DFT results

CSiW2 in P-6m2, no. 187 / DFT (r2SCAN) / K_0: 298 GPa
BiRbS2 in R-3m, no. 166 / PET-OMAD-S (machine-learned potential) / K_0: 40 GPa
fcc Ir in Fm-3m / DFT (PBE) / K_0: 361 GPa [expt.: bulk modulus = 364 GPa]
LuBi2O4Br in P4/mmm / DFT (PBEsol) / K_0: 77 GPa
ordered Zr0.75Ti0.25NiSn in P-43m, no. 215 / DFT (PBEsol) / K_0: 135 GPa
zinc-blende AlP in F-43m, at 6 GPa / DFT (PBEsol) / K_0: 111 GPa [expt.: AlP (F-43m) at ambient pressure: bulk modulus = 95 GPa]
Ca2MgPd2 in Immm, no. 71 / DFT (PBEsol) / K_0: 60 GPa
Ca4O3S in Pm-3m, no. 221 / DFT (PBE) / K_0: 83 GPa